Formula  Space group  System  expt.  Method  Remark  Electron affinity [eV]
Ga3PAsSb  Cm  (010)-oriented surface, 6.2 Å thick layer  -  PBE+D3(BJ)  -  4.68
α-SnO  P4/nmm  sheet, 2 layers  SnO (P4/nmm): electron affinity = 3.8 eV (printed film about 4 nm thick, UPS)  r2SCAN+D3(BJ)  -  3.50
ZrOSe  P4/nmm  (100) surface, 7.3 Å film  -  DFT-r2SCAN  -  3.89
In2GaP2As  Imm2  (010) surface, 12.3 Å film  -  DFT-PBEsol  -  4.09
Ga2AlP3  P3m1  (11-20)-oriented surface, 3.8 Å thick layer  -  DFT (LDA)  -  4.04
ScInN2  -  (11-20)-oriented film, t ≈ 7 Å, outermost Sc atoms replaced with Al  -  RPBE  -  3.93
InGaSSe  R3m  two-dimensional (2D) nanosheet, 2 ML  -  HSE03  -  4.36
In2GaN3  P3m1  (11-20)-oriented surface, 6.8 Å thick layer  -  DFT-PBE  -  4.53
InScO3  C2/m  (100)-oriented surface, 23.0 Å thick layer  -  DFT-PBEsol  -  4.11
vacancy-ordered double perovskite Cs2PtBr6  Fm-3m  (110)-oriented surface, 15.6 Å thick layer  -  DFT-r2SCAN  -  5.08
InGa3N4  Cm  (010)-oriented surface, 4.9 Å thick layer  -  optB86b-vdW  -  4.78
GaTe  -  neutral Ga_{Te} in a sheet, 36 atoms per supercell  -  DFT-HSE06  doubtful  4.66